Calculated properties

Formula	Space group	System	Theory	Remark	Result
monoclinic YGaIn<sub>2</sub>N<sub>4</sub>	Pm	-	DFT (PBEsol)	-	hole effective mass (harmonic mean over directions) 1.926 m_0
Ti₂CaBaO₆	P4/mmm	-	PW91	doubtful	hole effective mass (harmonic mean over directions) 1.575 m_0
Na<sub>2</sub>SO<sub>4</sub>-V	-	(001) biaxial strain, ε = +4.5%	WC	doubtful	hole effective mass (harmonic mean over directions) 7.369 m_0
monoclinic Pb<sub>4</sub>SSe<sub>2</sub>Te	Pm	-	MS2	doubtful: the gap is so narrow that the bands may be inverted	hole effective mass (harmonic mean over directions) 0.149 m_0
ZrSnS2Se2	P3m1	+2% uniaxial strain along [1-100], other dimensions held	DFT-LDA	doubtful: the gap is so narrow that the bands may be inverted	hole effective mass (harmonic mean over directions) 0.491 m_0
trigonal AlGa<sub>2</sub>P<sub>2</sub>As	P3m1	-	DFT (PBE)	-	hole effective mass (harmonic mean over directions) 0.183 m_0; Voigt–Reuss–Hill shear modulus 46.28 GPa; Hill-averaged Young's modulus 114.7 GPa; elastic constant C<sub>11</sub> 143.4 GPa; elastic constant C<sub>12</sub> 43.03 GPa
K3TaNb2O9	Cm	+2% biaxial strain in the (001) plane	DFT (PBE)	doubtful	hole effective mass (harmonic mean over directions) 1.617 m_0
tetragonal Hf<sub>3</sub>PbSr<sub>2</sub>O<sub>9</sub>	P4/mmm	under 4 GPa pressure	LAK	doubtful	hole effective mass (harmonic mean over directions) 1.645 m_0
tetragonal Hf<sub>2</sub>SrBaO<sub>6</sub>	P4/mmm	-	MS2	doubtful	hole effective mass (harmonic mean over directions) 1.266 m_0
monoclinic GeSi<sub>2</sub>O<sub>6</sub>	C2	uniaxially strained by +2.4% along [001]	DFT-LDA	doubtful	hole effective mass (harmonic mean over directions) 3.694 m_0
AlInGa2O6	P-3m1	+1% biaxial strain in the (0001) plane, other dimensions held	GLLB-SC	doubtful	hole effective mass (harmonic mean over directions) 2.332 m_0
monoclinic ZnGeO<sub>3</sub>	C2/c	uniaxially strained by +1.2% along [001]	DFT (PBE)	doubtful	hole effective mass (harmonic mean over directions) 5.491 m_0
trigonal Cd<sub>6</sub>S<sub>5</sub>Se	P3m1	-	DFT (PBEsol)	-	hole effective mass (harmonic mean over directions) 0.324 m_0; Voigt–Reuss–Hill shear modulus 17.23 GPa; Hill-averaged Young's modulus 47.16 GPa; elastic constant C<sub>11</sub> 84.91 GPa; elastic constant C<sub>12</sub> 51.12 GPa
hexagonal WMo<sub>3</sub>S<sub>8</sub>	P-6m2	-	PBE+D3(BJ)	-	hole effective mass (harmonic mean over directions) 0.722 m_0
rhombohedral SnSi<sub>6</sub>C<sub>7</sub>	R3m	(0001) biaxial strain, ε = -2%	r2SCAN meta-GGA	-	hole effective mass (harmonic mean over directions) 0.599 m_0; energy difference ΔE with respect to the unstrained lattice 16.17 meV/atom; mean in-plane stress σ<sub>∥</sub> (positive = tensile) -12.00 GPa
triclinic CaGe<sub>2</sub>O<sub>5</sub>	-	uniaxially strained by +1.5% along [010]	revPBE+D3(BJ)	doubtful	hole effective mass (harmonic mean over directions) 2.935 m_0
tetragonal InMg<sub>6</sub>LiO<sub>8</sub>	P4/mmm	-	mBJ	doubtful	hole effective mass (harmonic mean over directions) 1.918 m_0
orthorhombic TiPbBa<sub>2</sub>O<sub>6</sub>	Pmm2	-	revTPSS	doubtful	hole effective mass (harmonic mean over directions) 2.142 m_0
dolomite-type MgCdC2O6	R-3	-	WC	doubtful	hole effective mass (harmonic mean over directions) 2.916 m_0
monoclinic ZnMgSe<sub>2</sub>	Cm	-	DFT (PBEsol)	-	hole effective mass (harmonic mean over directions) 0.380 m_0
Zn2SnSiO6	R3	+1% biaxial strain in the (0001) plane	optB88-vdW	-	hole effective mass (harmonic mean over directions) 2.381 m_0
HgZnPI	Pmm2	+2% biaxial strain in the (001) plane	DFT (PBEsol)	-	hole effective mass (harmonic mean over directions) 0.418 m_0; energy difference ΔE with respect to the unstrained lattice 5.060 meV/atom; mean in-plane stress σ<sub>∥</sub> (positive = tensile) 1.451 GPa
monoclinic GeSi<sub>3</sub>O<sub>8</sub>	C2/m	-	DFT (PBE)	-	hole effective mass (harmonic mean over directions) 1.299 m_0
orthorhombic Zn<sub>2</sub>Cd<sub>2</sub>S<sub>3</sub>Se	Pmm2	-	PBE+D3	-	hole effective mass (harmonic mean over directions) 0.331 m_0